{"formula": "Sr4TeSe3", "sg": "R-3m", "xc": "optPBE-vdW", "lowest optical-branch frequency at the BZ center (negative for an imaginary mode) [cm⁻¹]": 55.70}
{"formula": "Ga₃AlN₂P₂", "sg": "Cmm2", "xc": "HSE06", "remark": "doubtful", "hole effective mass m_h* harmonically averaged over directions [m0]": 0.358}
{"formula": "W-Ag-Cu compound WAg₂Cu", "sg": "P4/mmm", "xc": "SevenNet-l3i5 (machine-learned potential)", "remark": "without LO-TO splitting", "ω_max(Γ) [cm⁻¹]": 228}
{"formula": "Mg-Ni-Pd compound Mg₂NiPd", "sg": "Fm3̄m", "xc": "MS2", "ΔH_f [eV per atom]": -0.36}